formula, symmetry, system, theory, remark, surface energy [J/m²]
tetragonal ordered Zr2Ge0.5Si0.5(101) slab, P4/mcc, 8.3 Å thick layer, LDA, doubtful: it includes the strain energy of another functional's geometry, 2.22